First-principles data

Crystal	System	Functional	Remark	Result
P42/nmc tetragonal Hf0.5Zr0.5O2, Ga on 6.25% of cation sites, compensating O vacancies on 1.56% of O sites	epitaxially strained to the (111) plane of the polar phase at -2% biaxial strain, in its own lowest-energy orientation, single Hf15Zr15Ga2O63 SQS	r2SCAN+rVV10	the tetragonal cell is distorted, and is tetragonal only on average	effective coordination number of Ga 4.1; mean bond length around Ga 1.890 Å; effective coordination number of Hf 6.4; mean bond length around Hf 2.118 Å; effective coordination number of Zr 6.6; mean bond length around Zr 2.143 Å
layered hexagonal (held flat) Ga0.75Sc0.25N with Y on 16.7% of the cation sites	stress-free, one quasi-random Ga28Sc12Y8N48 cell	r2SCAN+rVV10	-	effective coordination number of Ga 3.8; mean bond length around Ga 2.006 Å; effective coordination number of Y 4.7; mean bond length around Y 2.253 Å; effective coordination number of Sc 4.6; mean bond length around Sc 2.137 Å